Calculated properties

- bare TiN(100) surface, bis(ethylcyclopentadienyl)ruthenium adsorbed on a full inhibitor layer of 3-hexyne (bound by hexyne → C6H9* + ½ H2; 2.8 per nm²), 1.78 nm² periodic slab model: r2SCAN+rVV10 (remark: not checked against measurements; its electronic state is in doubt) molecular adsorption energy (negative if bound) -0.76 eV
- polar Pca2₁ Hf0.5Zr0.5O2 containing Sr on 3.12% of cation sites together with compensating O-site vacancies on 1.56% of O sites, (001) film, equibiaxial strain 0%, one SQS realization, cell contents Zr16Hf15SrO63: r2SCAN+rVV10 density 8.041 g/cm³, effective polar phonon frequency 303 cm-1